Relaxed structures from a DFT study of these cases:
- the reaction Zr* + F* + HNMe2(g) → Zr(NMe2)* + HF(g) at a top Zr atom (originally bonded to 6 F) on amorphous ZrF4
- the reaction Zr(NMe2)* + 3 F* → Zr vacancy + ZrF3(NMe2)(g) at a top Zr atom (originally bonded to 6 F) on amorphous ZrF4
- the reaction Zr* + 4 F* → Zr vacancy + ZrF4(g) at a top Zr atom (originally bonded to 6 F) on amorphous ZrF4
- the reaction Zr* + 4 F* + HNMe2(g) → Zr vacancy + ZrF3(NMe2)(g) + HF(g) at a top Zr atom (originally bonded to 6 F) on amorphous ZrF4
- the reaction Zr* + F* + Ga(NMe2)3(g) → Zr(NMe2)* + GaF(NMe2)2(g) at a top Zr atom (originally bonded to 6 F) on amorphous ZrF4
- the reaction Zr* + 4 F* + Ga(NMe2)3(g) → Zr vacancy + ZrF3(NMe2)(g) + GaF(NMe2)2(g) at a top Zr atom (originally bonded to 6 F) on amorphous ZrF4
- a top Zr atom (originally bonded to 6 F) carrying 1 NMe2 (the surface has 1 F fewer) on amorphous ZrF4

They can include metastable forms and reference structures, such as a clean host or a free molecule. Learned potentials proposed many of the starting structures, and made any amorphous part.

A slab (C2F83H6NZr21), relaxed in r2SCAN+rVV10 with the first 29 atoms held:
113
Lattice="11.8 0 0 0 11.8 0 0 0 32.5" pbc="T T F"
F 5.17 3.667 6
F 0.532 4.225 6.299
F 5.885 0.834 6.603
F 3.021 1.759 6.646
F 0.841 9.251 6.901
F 9.832 0.775 7.142
Zr 4.769 2.257 7.186
F 8.232 7.753 7.41
F 10.081 3.403 7.685
F 5.358 6.38 7.696
F 0.776 6.566 7.722
Zr 11.765 4.638 8.037
F 10.121 5.927 7.964
F 6.467 2.883 8.49
F 3.026 7.664 8.563
Zr 1.106 8.451 8.568
F 0.235 2.608 8.72
F 3.941 3.478 8.74
F 10.767 8.273 8.673
F 2.725 10.107 8.707
Zr 10.246 1.605 8.767
F 4.37 0.72 8.857
F 1.751 4.505 8.991
F 11.655 0.06 9.06
Zr 8.93 7.241 9.077
F 4.989 9.115 9.229
Zr 4.928 7.051 9.395
F 8.822 0.213 9.552
F 8.221 5.291 9.582
F 6.933 7.458 9.734
F 8.897 2.819 9.783
F 8.555 9.287 9.775
Zr 4.127 10.893 9.965
F 11.125 4.888 10.098
F 5.768 5.201 10.097
F 3.423 5.913 10.127
F 0.644 9.707 10.081
F 6.309 10.948 10.056
F 0.779 7.116 10.239
Zr 7.021 3.527 10.332
Zr 3.117 3.914 10.603
F 2.256 11.648 10.565
F 2.154 2.291 10.704
F 10.879 1.411 10.86
F 5.013 3.035 10.914
F 9.978 7.086 10.891
F 7.04 1.68 11.025
Zr 8.116 10.824 11.077
Zr 0.299 11.559 11.116
F 10.279 10.603 11.166
F 3.55 9.512 11.377
F 1.424 4.777 11.459
F 4.971 7.466 11.499
F 4.485 0.239 11.635
Zr 11.635 6.091 11.774
F 7.714 4.131 12.116
F 2.422 7.276 12.25
F 8.284 9.234 12.348
F 8.88 0.395 12.367
F 3.872 4.651 12.403
F 0.765 10.166 12.513
F 6.586 11.035 12.517
F 10.065 5.094 12.596
F 0.821 0.944 12.666
F 11.604 7.864 12.807
F 8.072 6.698 13.058
Zr 3.883 8.207 13.123
F 2.271 3.104 13.534
F 0.567 5.546 13.566
F 4.383 10.176 13.637
Zr 5.235 0.349 13.711
F 4.995 2.423 13.687
F 5.978 8.299 13.667
F 3.196 0.641 13.924
F 9.091 2.729 13.9
F 6.166 4.768 13.932
F 10.552 10.882 13.94
Zr 8.29 4.799 14.112
F 7.131 1.108 14.166
F 4.126 6.528 14.187
F 2.24 8.807 14.288
Zr 7.915 8.396 14.381
Zr 9.194 0.678 14.475
Zr 4.077 4.192 14.502
Zr 0.163 9.367 14.462
F 9.939 8.473 14.578
F 8.196 10.566 14.551
F 11.138 1.362 14.685
Zr 1.497 1.529 14.761
F 1.183 11.181 14.759
F 10.181 5.148 15.125
F 2.412 5.164 15.401
F 8.052 6.536 15.356
F 0.385 7.398 15.373
F 0.544 3.343 15.458
F 5.247 11.728 15.534
F 3.248 2.633 15.606
F 7.838 3.947 15.729
Zr 0.367 5.355 15.699
F 7.124 8.79 16.043
F 4.901 4.574 16.143
F 8.97 0.77 16.326
F 11.548 9.723 16.268
F 1.446 1.139 16.602
N 0.176 5.58 17.66
H 10.874 7.366 17.73
H 1.333 3.819 17.903
C 11.29 6.619 18.407
C 0.812 4.571 18.504
H 10.474 6.192 18.999
H 0.066 4.049 19.112
H 0.182 7.126 19.088
H 1.549 5.036 19.168

A slab (C2F83H6NZr21), relaxed in r2SCAN+rVV10 with the first 29 atoms held:
113
Lattice="11.8 0 0 0 11.8 0 0 0 32.5" pbc="T T F"
F 5.17 3.667 6
F 0.532 4.225 6.299
F 5.885 0.834 6.603
F 3.021 1.759 6.646
F 0.841 9.251 6.901
F 9.832 0.775 7.142
Zr 4.769 2.257 7.186
F 8.232 7.753 7.41
F 10.081 3.403 7.685
F 5.358 6.38 7.696
F 0.776 6.566 7.722
Zr 11.765 4.638 8.037
F 10.121 5.927 7.964
F 6.467 2.883 8.49
F 3.026 7.664 8.563
Zr 1.106 8.451 8.568
F 0.235 2.608 8.72
F 3.941 3.478 8.74
F 10.767 8.273 8.673
F 2.725 10.107 8.707
Zr 10.246 1.605 8.767
F 4.37 0.72 8.857
F 1.751 4.505 8.991
F 11.655 0.06 9.06
Zr 8.93 7.241 9.077
F 4.989 9.115 9.229
Zr 4.928 7.051 9.395
F 8.822 0.213 9.552
F 8.221 5.291 9.582
F 6.933 7.458 9.733
F 8.897 2.819 9.783
F 8.555 9.287 9.776
Zr 4.127 10.893 9.965
F 11.125 4.887 10.097
F 5.768 5.202 10.097
F 3.424 5.913 10.129
F 0.644 9.707 10.081
F 6.309 10.947 10.056
F 0.78 7.116 10.239
Zr 7.021 3.527 10.331
Zr 3.117 3.914 10.603
F 2.256 11.648 10.565
F 2.154 2.291 10.704
F 10.879 1.411 10.86
F 5.013 3.035 10.914
F 9.978 7.087 10.891
F 7.04 1.68 11.025
Zr 8.116 10.824 11.077
Zr 0.299 11.56 11.116
F 10.279 10.603 11.166
F 3.55 9.511 11.377
F 1.425 4.777 11.459
F 4.975 7.468 11.5
F 4.485 0.239 11.634
Zr 11.634 6.091 11.774
F 7.714 4.132 12.115
F 2.424 7.277 12.25
F 8.88 0.395 12.367
F 3.872 4.652 12.403
F 8.283 9.234 12.35
F 0.767 10.166 12.513
F 6.586 11.036 12.517
F 10.065 5.092 12.593
F 0.821 0.945 12.666
F 11.606 7.864 12.805
F 8.074 6.698 13.059
Zr 3.885 8.207 13.123
F 2.271 3.106 13.534
F 0.567 5.545 13.565
F 4.383 10.177 13.635
Zr 5.235 0.35 13.711
F 4.994 2.423 13.688
F 5.978 8.3 13.679
F 3.196 0.642 13.925
F 9.091 2.73 13.898
F 6.165 4.767 13.932
F 10.552 10.881 13.938
Zr 8.289 4.797 14.111
F 7.131 1.109 14.165
F 4.125 6.527 14.187
F 2.242 8.808 14.287
Zr 7.918 8.394 14.384
Zr 9.193 0.678 14.474
Zr 4.075 4.192 14.502
Zr 0.165 9.368 14.46
F 8.196 10.567 14.549
F 9.942 8.472 14.577
F 11.136 1.362 14.686
Zr 1.497 1.53 14.762
F 1.183 11.182 14.759
F 10.181 5.151 15.121
F 2.411 5.164 15.404
F 8.05 6.533 15.357
F 0.385 7.399 15.369
F 0.543 3.344 15.456
F 5.248 11.727 15.534
F 3.245 2.632 15.607
F 7.839 3.945 15.729
Zr 0.366 5.357 15.699
F 4.901 4.571 16.143
F 7.151 8.789 16.058
F 8.968 0.768 16.326
F 11.55 9.722 16.266
F 1.443 1.14 16.602
N 0.158 5.589 17.657
H 10.85 7.371 17.729
H 1.309 3.823 17.891
C 11.277 6.63 18.406
C 0.796 4.578 18.497
H 10.466 6.206 19.008
H 0.052 4.058 19.109
H 0.173 7.144 19.077
H 1.539 5.038 19.156

A slab (C2F83H6NZr21), relaxed in r2SCAN+rVV10 with the first 29 atoms held:
113
Lattice="11.8 0 0 0 11.8 0 0 0 32.5" pbc="T T F"
F 5.17 3.667 6
F 0.532 4.225 6.299
F 5.885 0.834 6.603
F 3.021 1.759 6.646
F 0.841 9.251 6.901
F 9.832 0.775 7.142
Zr 4.769 2.257 7.186
F 8.232 7.753 7.41
F 10.081 3.403 7.685
F 5.358 6.38 7.696
F 0.776 6.566 7.722
Zr 11.765 4.638 8.037
F 10.121 5.927 7.964
F 6.467 2.883 8.49
F 3.026 7.664 8.563
Zr 1.106 8.451 8.568
F 0.235 2.608 8.72
F 3.941 3.478 8.74
F 10.767 8.273 8.673
F 2.725 10.107 8.707
Zr 10.246 1.605 8.767
F 4.37 0.72 8.857
F 1.751 4.505 8.991
F 11.655 0.06 9.06
Zr 8.93 7.241 9.077
F 4.989 9.115 9.229
Zr 4.928 7.051 9.395
F 8.822 0.213 9.552
F 8.221 5.291 9.582
F 6.929 7.454 9.743
F 8.907 2.827 9.792
F 8.544 9.292 9.769
Zr 4.117 10.897 9.962
F 6.291 10.959 10.044
F 11.194 4.9 10.095
F 5.761 5.203 10.099
F 3.411 5.924 10.12
F 0.642 9.701 10.096
Zr 7.031 3.534 10.341
F 0.811 7.115 10.251
Zr 3.124 3.919 10.563
F 2.226 11.661 10.552
F 2.176 2.299 10.805
F 10.87 1.403 10.855
F 5.018 3.026 10.875
F 10.004 7.052 10.872
F 7.048 1.684 11.017
Zr 8.093 10.833 11.073
Zr 0.273 11.542 11.111
F 10.266 10.588 11.16
F 3.502 9.518 11.373
F 1.46 4.745 11.513
F 4.923 7.483 11.494
F 4.452 0.249 11.615
Zr 11.69 6.095 11.828
F 7.643 4.15 12.164
F 3.906 4.666 12.33
F 2.402 7.262 12.291
F 8.221 9.241 12.328
F 8.863 0.4 12.354
F 10.108 5.01 12.504
F 6.558 11.078 12.503
F 0.78 10.22 12.554
F 0.756 1 12.663
F 11.59 7.902 12.76
F 8.131 6.71 13.048
Zr 3.846 8.265 13.121
F 5.036 2.465 13.544
F 0.603 5.572 13.642
F 5.942 8.313 13.62
F 4.366 10.213 13.616
Zr 5.213 0.413 13.69
F 2.61 3.028 13.836
F 3.171 0.665 13.923
F 9.162 2.719 13.883
F 10.528 10.94 13.882
F 7.123 1.159 14.14
F 6.185 4.907 14.081
Zr 8.45 4.863 14.101
F 4.159 6.557 14.197
F 2.221 8.852 14.287
Zr 4.219 4.337 14.394
Zr 7.862 8.419 14.376
Zr 9.147 0.682 14.481
F 9.872 8.544 14.499
Zr 0.1 9.376 14.483
F 8.155 10.591 14.529
Zr 1.387 1.52 14.688
F 11.103 1.306 14.894
F 10.194 5.424 14.946
F 1.138 11.239 14.855
F 0.59 3.368 15.215
F 0.235 7.505 15.298
F 2.594 5.008 15.372
F 7.974 6.591 15.355
F 5.24 11.79 15.508
F 7.978 3.999 15.715
Zr 0.472 5.424 15.904
F 4.717 3.458 15.976
F 7.028 8.847 16.009
F 11.373 9.836 16.233
F 8.854 0.763 16.324
F 2.146 1.476 16.398
F 1.514 6.403 17.18
H 11.322 2.455 17.29
N 11.232 4.54 17.344
H 9.685 3.115 17.485
H 10.816 6.62 17.491
C 10.739 3.248 17.755
H 9.444 5.563 17.818
C 10.528 5.657 17.952
H 10.827 3.131 18.842
H 10.768 5.764 19.016

A slab (C2F83H6NZr21), relaxed in r2SCAN+rVV10 with the first 29 atoms held:
113
Lattice="11.8 0 0 0 11.8 0 0 0 32.5" pbc="T T F"
F 5.17 3.667 6
F 0.532 4.225 6.299
F 5.885 0.834 6.603
F 3.021 1.759 6.646
F 0.841 9.251 6.901
F 9.832 0.775 7.142
Zr 4.769 2.257 7.186
F 8.232 7.753 7.41
F 10.081 3.403 7.685
F 5.358 6.38 7.696
F 0.776 6.566 7.722
Zr 11.765 4.638 8.037
F 10.121 5.927 7.964
F 6.467 2.883 8.49
F 3.026 7.664 8.563
Zr 1.106 8.451 8.568
F 0.235 2.608 8.72
F 3.941 3.478 8.74
F 10.767 8.273 8.673
F 2.725 10.107 8.707
Zr 10.246 1.605 8.767
F 4.37 0.72 8.857
F 1.751 4.505 8.991
F 11.655 0.06 9.06
Zr 8.93 7.241 9.077
F 4.989 9.115 9.229
Zr 4.928 7.051 9.395
F 8.822 0.213 9.552
F 8.221 5.291 9.582
F 6.932 7.449 9.728
F 8.904 2.83 9.791
F 8.55 9.28 9.761
Zr 4.127 10.9 9.96
F 6.3 10.95 10.033
F 11.166 4.882 10.096
F 5.756 5.198 10.094
F 3.411 5.937 10.14
F 0.654 9.702 10.096
Zr 7.026 3.529 10.334
F 0.814 7.107 10.259
Zr 3.124 3.929 10.569
F 2.235 11.67 10.556
F 10.87 1.41 10.85
F 2.171 2.317 10.839
F 5.01 3.034 10.894
F 10.001 7.073 10.881
F 7.046 1.685 11.018
F 10.285 10.584 11.148
Zr 8.101 10.813 11.079
Zr 0.28 11.552 11.113
F 3.536 9.536 11.384
F 1.448 4.763 11.511
F 4.99 7.502 11.486
F 4.478 0.276 11.593
Zr 11.652 6.076 11.81
F 7.605 4.101 12.18
F 2.503 7.267 12.348
F 8.278 9.213 12.327
F 8.89 0.346 12.376
F 3.868 4.673 12.351
F 10.039 5.062 12.523
F 6.586 11.094 12.486
F 0.786 10.232 12.55
F 0.718 1.008 12.684
F 11.68 7.875 12.761
F 8.053 6.64 13.041
Zr 3.95 8.304 13.122
F 5.02 2.517 13.642
F 0.474 5.502 13.633
F 6.034 8.347 13.634
F 4.467 10.263 13.606
Zr 5.196 0.461 13.682
F 3.124 0.708 13.813
F 9.116 2.574 13.813
F 2.571 3.098 13.945
F 10.555 10.865 13.951
Zr 8.391 4.7 14.118
F 6.113 4.954 14.06
F 7.12 1.057 14.2
F 2.364 9.018 14.224
F 4.228 6.637 14.26
Zr 4.151 4.446 14.434
Zr 7.984 8.298 14.365
Zr 9.159 0.587 14.507
F 10.014 8.413 14.504
Zr 0.219 9.329 14.486
F 8.189 10.461 14.56
Zr 1.376 1.517 14.716
F 11.094 1.289 14.909
F 1.143 11.235 14.869
F 10.19 4.661 15.033
F 2.499 5.255 15.325
F 8.246 6.412 15.328
F 0.764 7.488 15.257
F 0.601 3.322 15.416
F 5.09 0.11 15.515
F 7.703 3.746 15.589
Zr 0.299 5.447 15.871
F 7.145 8.59 16.021
F 4.609 3.658 16.072
F 11.514 9.686 16.26
F 8.876 0.667 16.351
F 2.245 1.368 16.368
F 10.711 6.499 16.645
H 2.417 3.652 17.2
N 0.944 5.076 17.739
C 2.029 4.164 18.074
H 2.857 4.705 18.548
H 11.417 6.38 18.739
H 1.68 3.402 18.779
C 0.41 5.673 18.961
H 1.209 6.193 19.503
H 0.017 4.893 19.623
